LDA gives polar orthorhombic (Pca21) HfO2 (stress-free, single domain, axis 1 the long one and 3 along the polarization as counted from fluorite) (remark: not checked against measurements) a piezoelectric constant d33 of -2.5 pm/V, a piezoelectric constant d31 of -1.4 pm/V, a piezoelectric constant d32 of -1.8 pm/V, a piezoelectric constant d15 of -1.6 pm/V, a piezoelectric constant d24 of 7.3 pm/V and a piezoelectric constant d33,f of a clamped film (along c) of -3.64 pm/V.
rev-vdW-DF2 predicts that a bilayer of WSSe (S-W-Se from the bottom) on MoSe2 in AbA AcA stacking (bottom-up stacking notation, uppercase anions, strained into a commensurate 1×1 cell) (remark: not checked against measurements; sensitive to the choice of valence shells) has an energy relative to AbA BaB stacking of 72.71 meV per unit cell and an interlayer spacing between the facing atomic planes of 3.675 Å.
r2SCAN+rVV10//rev-vdW-DF2 predicts that SiH2SiH2 adsorbed on Ni-terminated δ-Ni2Si(100) (axes b < a < c) (remark: the same calculation in rev-vdW-DF2 missed its lab check) has a formation energy (against SiH4(g) and H2(g)) of -2.80 eV.
HSE06 on r2SCAN geometries gives a Zn atom (bonded to 4 O at 1.89 to 2.10 Å) in amorphous InGaZnO4 (cooled at 3 K/ps) (defect-free, quenched sample 3) (remark: such values missed their lab check; a learned potential made the glass) a quadrupole coupling C_Q of ⁶⁷Zn of 25.8 MHz.
HSE gives an Os interstitial in elemental silicon-I (charge -1, spin 1/2, about D2d symmetry, nucleus: Si with 4 Si at 2.35 to 2.36 Å, 5.95 Å from the atom with the most spin, mean of 4 alike) (remark: the isotropic part lacks core polarization) an isotropic ²⁹Si hyperfine coupling a of 3.64 MHz and an axial ²⁹Si hyperfine coupling b (A∥ = a + 2b) of -0.22 MHz.
LC-ωPBE-D3(BJ)/SMD//B3LYP-D4 predicts that the F⁻-assisted Si–O hydrolysis step in the aqueous etching of SiO2 (modeled by the SiF3-OSiH3 cluster) (microsolvated by 3 extra waters, 1 mol/L etchant, associative route) (remark: this method missed its lab check) has a Gibbs energy of the fourth intermediate relative to the separated reactants (adduct, 25 °C) of -15.0 kJ/mol, a Gibbs energy of the fifth intermediate relative to the separated reactants (adduct, 25 °C) of 21.4 kJ/mol, a Gibbs energy of the sixth transition state relative to the separated reactants (Si-O breaks, 25 °C) of 27.3 kJ/mol and a Gibbs energy of the product complex relative to the separated reactants (25 °C) of -9.0 kJ/mol.
r2SCAN+rVV10 predicts that the reaction O-AlMeCl* + NH3 → O-AlCl(NH2)* + CH4 (co-reactant's ligand exchange; following O-H* + AlMe2Cl → O-AlMeCl* + CH4; the grafted Al is bonded to one O and one OH of the surface) on silanol-terminated SiO2(101) in the α-cristobalite structure, α_OH = 4.9 OH/nm² (single silanols only) (1.63 nm² surface cell) (remark: the saddle covers only part of the step) has a zero-point correction to the activation barrier (from the adsorbed state) of -0.10 eV and a zero-point correction to the transition-state energy (relative to the separated reactants) of 0.03 eV.
harmonic transition-state theory on r2SCAN+rVV10//rev-vdW-DF2 gives the fragmentation of adsorbed SiH2OH into SiH2 and OH adspecies on Si-terminated t-MoSi2(112) (remark: the same calculation in rev-vdW-DF2 missed its lab check on barriers) a log10 of the forward rate constant in s⁻¹ (200 °C) of 11.5, a log10 of the forward rate constant in s⁻¹ (300 °C) of 11.7, a log10 of the forward rate constant in s⁻¹ (400 °C) of 11.9 and a log10 of the backward rate constant in s⁻¹ (300 °C, per site at unit coverages) of 7.5.
transition-state theory on r2SCAN+rVV10 gives a single Cu adatom on W(110) with Zn in a quarter of its top layer (remark: not checked against measurements; the added element's arrangement is assumed) a rate per path of hopping in the easiest direction (25 °C) of 23000 s⁻¹, a rate per path of hopping in the easiest direction (100 °C) of 850000 s⁻¹, a rate per path of hopping in the easiest direction (250 °C) of 5.2e+07 s⁻¹ and a rate per path of hopping in the easiest direction (400 °C) of 5.1e+08 s⁻¹.
harmonic transition-state theory on RPBE//rev-vdW-DF2 gives the reaction Ru(EtCp)(dmpd)* + O* → Ru(cyclo[C(CHCH3)CHCHCHCH])(dmpd)* + OH* on Ru(0001) precovered with 5.0 O per nm² (1.59 nm² cell, dmpd: 2,4-dimethylpentadienyl) (remark: no saddle, and the path may rise further; may be too fast, as any rise to the separated fragments isn't counted) a log10 of the forward rate constant in s⁻¹ (200 °C, per site at unit coverages) of -4.2, a log10 of the forward rate constant in s⁻¹ (300 °C, per site at unit coverages) of -1.3 and a log10 of the forward rate constant in s⁻¹ (400 °C, per site at unit coverages) of 0.7.
HSE06-D3(BJ)//r2SCAN+rVV10 gives the reaction N-H* + SiH3(NiPr2) → N-SiH2(NiPr2)* + H2 (SiH3(NiPr2) = (diisopropylamino)silane) on a-Si3N4 surface bearing 4.3 NH2 groups and 4.3 NH groups per nm² (1.16 nm² supercell) (remark: r2SCAN+rVV10 missed its lab check on barriers; a lower path may exist; its edge-sharing tetrahedra may be unusually reactive; one patch of a glass that a learned potential made; the slab has a lower form) an activation barrier (from the adsorbed state) of 1.33 eV and a transition-state energy (relative to the separated reactants) of 0.52 eV.
r2SCAN+rVV10 predicts that bis(ethylcyclopentadienyl)ruthenium adsorbed on a full inhibitor layer of aniline (bound by aniline + OH* → C6H6N* + H2O; 4.2 per nm²), less one molecule per cell, on OH-covered Cu2O(100) (5.6 bridging OH per nm²), a model for native Cu oxide (1.43 nm² supercell) (remark: not checked against measurements) has a molecular adsorption energy (negative if bound) of -0.81 eV.
r²SCAN gives Zr2Al [I4/mcm] (r2SCAN structure) a product ρλ of resistivity and mean free path (constant mean free path, along a) of 15.4 ×10⁻¹⁶ Ω m², a product ρλ of resistivity and mean free path (constant mean free path, along c) of 9.67 ×10⁻¹⁶ Ω m² and a product ρλ of resistivity and mean free path (constant mean free path, from the conductivity's mean over directions) of 12.8 ×10⁻¹⁶ Ω m².
scalar-relativistic r2SCAN predicts that an isolated system of one neutral rubidium atom and one neutral mercury atom (lowest electronic state obtained, classical binary collision, repulsive part of the potential only, rubidium on mercury at rest, incident energy in the lab frame) (remark: not checked against measurements) has a nuclear stopping cross section (at 143 eV) of 323 eV Å², a nuclear stopping cross section (at 428 eV) of 617 eV Å², a nuclear stopping cross section (at 1426 eV) of 1180 eV Å² and a nuclear stopping cross section (at 4278 eV) of 1930 eV Å².
r2SCAN+rVV10//rev-vdW-DF2 predicts that the decomposition AlH(CH3)2Cl* → Al(CH3)2Cl* + H* over Al-terminated γ-TiAl(110) (remark: the same calculation in rev-vdW-DF2 missed its lab check; a bond is so stretched that an adsorbate may be little more than its pieces; the saddle has no imaginary mode on a rigid slab; the slab's lower magnetic state isn't used) has an activation barrier from the adsorbed reactant of 0.02 eV.
PW6B95-D3(BJ)//ωB97X-D3(BJ) predicts that the ligand-exchange reaction SiH3N(CH3)2(g) + Al(CH3)3(g) → SiH2(CH3)(N(CH3)2)(g) + AlH(CH3)2(g) (remark: not checked against measurements) has a reaction enthalpy at 298 K of -2.3 kJ/mol.
r2SCAN-D4//ωB97X-D3(BJ) gives the gas-phase reaction Hf(CH3O)(MeCp)2(CH3) + C6H5OH → Hf(OC6H5)(MeCp)2(CH3) + CH3OH (second reactant: a molecular model of a phenolic hydroxyl; surface modeled: an oxidised carbon mask, or a resist) (remark: not checked against measurements) a reaction enthalpy at 298 K of -14.8 kJ/mol.
r²SCAN predicts that shear displacement of 1/2[1-11] across the (110) slip plane in tungsten silicide [I4/mmm] (cut at d = 2.26 Å, in-plane biaxial strain ε_∥ = +2% (tension positive)) (remark: not checked against measurements) has a unstable stacking fault energy (relaxed only along the normal) of 2433 mJ/m², a fraction of the slip at the energy's maximum (relaxed only along the normal) of 0.27 and a greatest restoring stress (relaxed only along the normal) of 29.38 GPa.
r2SCAN+rVV10 gives initially clean bixbyite In2O3(111) after adsorption of 10.1 HF/nm² (1.78 nm² surface cell) (remark: a rebuilt layer, which a real surface needn't reach; from a provisional projection) a mean F-In ICOHP (added F bonded to 1 In) of -4.58 eV and a mean F-In bond order ICOBI (added F bonded to 1 In) of 0.45.
PBEsol + Boltzmann transport with a constant mean free path gives dhcp lanthanum metal (relaxed using the r2SCAN functional) (remark: not checked against measurements; the structure isn't fully relaxed; the lattice has imaginary phonons at 295 K in one or more functionals) a transverse orbital magnetoresistance Δρ/ρ (averaged over three axes, with field times mean free path at 100 T nm) of 4.5 %, a transverse orbital magnetoresistance Δρ/ρ (averaged over three axes, with field times mean free path at 1000 T nm) of 72 %, a longitudinal orbital magnetoresistance Δρ/ρ (averaged over three axes, with field times mean free path at 100 T nm) of 2.5 % and a longitudinal orbital magnetoresistance Δρ/ρ (averaged over three axes, with field times mean free path at 1000 T nm) of 34 %.
r2SCAN-D4//ωB97X-D3(BJ) gives the gas-phase dissociative ionization e⁻ + Si(NMe2)2(NEtMe) → Si(NMe2)(NEtMe)⁺ + NMe2 + 2 e⁻ (remark: not checked against measurements) a thermochemical threshold energy at 0 K of 9.12 eV.
r2SCAN-D4//ωB97X-D3(BJ) predicts that the gas-phase dissociative electron attachment e⁻ + SiOI → SiO⁻ + I (remark: not checked against measurements) has a thermochemical threshold energy at 0 K of 0.63 eV.
HSE predicts that interstitial Pt in 4H-SiC [P63mc] (net spin 0 μB at charge +2 and 1 μB at charge +1) (remark: such energies were too low in their lab check) has a vertical emission energy if radiative (electron capture at charge +2) of 1.98 eV, a vertical photoionization energy (electron release from charge +1) of 3.14 eV and a vertical photoionization energy (hole release from charge +2) of 1.16 eV.
PBEsol on rescaled r2SCAN geometries gives a free-standing 1.34 nm thick (110) film of Mo [Im-3m] (6 atomic layers, 300 K, current along [1-1-1]) (remark: not checked against measurements) a ballistic conductance per width of 24.5 G₀/nm, a ballistic conductance per cross-sectional area of 1.43 ×10¹⁵ S/m², a ratio to the bulk's ballistic conductance per area of 1.11 and a ratio to the bulk's conductivity (at the same constant relaxation time) of 0.910.
GGA-PBEsol gives polar o-Hf0.5Zr0.5O2 with 6.25% of the cations replaced by Te (relaxed lattice parameters and positions (zero stress), one Hf15Zr15Te2O64 SQS, no configurational averaging) (remark: not checked against measurements) a lattice constant a of 5.265 Å, a lattice constant b of 5.050 Å and a lattice constant c of 5.068 Å.
r2SCAN ΔSCF on r2SCAN+rVV10 geometries gives a surface Al atom (bonded to 5 O; 2.4 Å below the adsorbate-free surface's top heavy atom) beside reacted AlMe2Cl (split into C2H6Al (on Al and O) and Cl (on Al)) on Al2O3 (amorphous, bare surface) (areal coverage of 0.90 per square nanometer) (remark: its lab check passed, but had no case like this; one small patch, and a learned potential made the glass; other products may be lower) a core-level Al 2p3/2 binding-energy shift (relative to the substrate's own line) of 0.04 eV, an initial-state part of the Al 2p3/2 shift (relative to the substrate's own line) of -0.07 eV and a final-state (screening) part of the Al 2p3/2 shift (relative to the substrate's own line) of 0.11 eV.
r2SCAN+rVV10 predicts that a Pca2_1 ZrO2 (010) slab in vacuum (4 cation layers) (bare slab, in-plane cell relaxed, areas taken before relaxation, polar axis [001]) (remark: not checked against measurements) has a mean cation Bader charge in cation layer 1 (counted from the surface, mean of both faces) of 2.59 e and a mean cation Bader charge in cation layer 2 (counted from the surface, mean of both faces) of 2.67 e.
RPBE gives a pseudomorphic Ti overlayer on Rh(110) (remark: the same calculation in r2SCAN+rVV10 missed its lab check on wetting) an energy per atom to add monolayer 1 from the unstrained bulk metal (negative if it wets) of -1.35 eV, an energy per atom to add monolayer 2 from the unstrained bulk metal of 0.47 eV, an energy per atom to add monolayer 3 from the unstrained bulk metal of -0.02 eV, a change in surface energy from the first monolayer, against the bulk metal of -2.06 J/m², a binding energy per atom of the first monolayer against free atoms (positive if bound) of 6.16 eV and an energy per atom to bury the first monolayer under the substrate's top layer of -0.55 eV.
HSE06-D3(BJ)//r2SCAN+rVV10 gives the reaction SiH3CH3(g) → SiH2CH3* + H* (dissociative adsorption; SiH2CH3 goes to the Ge atom and H to the Si atom) at two neighbouring rebonded atoms at a step's foot (bare Si and bare Ge) on stepped Si(001)-(2×1) with rebonded SB steps, H-terminated except at the reaction site (4.73 nm² surface cell) (remark: not checked against measurements) an adsorption energy before reaction (negative if bound) of -0.68 eV and a reaction energy (from the separated reactants to the product) of -2.49 eV.
harmonic transition-state theory on optB88-vdW//rev-vdW-DF2 predicts that the decomposition of surface-bound CHCOH to surface-bound CCOH and hydrogen adatom on Cu(111) (remark: the same calculation in rev-vdW-DF2 missed its lab check on barriers) has a log10 of the forward rate constant in s⁻¹ (200 °C) of -4.3, a log10 of the forward rate constant in s⁻¹ (300 °C) of -1.1, a log10 of the forward rate constant in s⁻¹ (400 °C) of 1.1, a log10 of the backward rate constant in s⁻¹ (300 °C, per site at unit coverages) of 4.7 and a log10 of the reaction probability per collision from the gas (300 °C) of -3.2.
scalar-relativistic MP2 gives an isolated system of one neutral carbon atom and one neutral calcium atom (different orbitals for different spins, lowest state found) (remark: unlike r2SCAN's) a net number of unpaired spins (0.15 Å apart) of 2 and a net number of unpaired spins (1.8 Å apart) of 4.
DD-PBE0 on r2SCAN+rVV10 geometries gives perovskite SrHfO3 with 1 Mg for Hf and 2 Nb for Hf in 8 formula units (lowest arrangement found, stress-free, space group P-1) (remark: not checked against measurements) a theoretical band gap of 5.02 eV.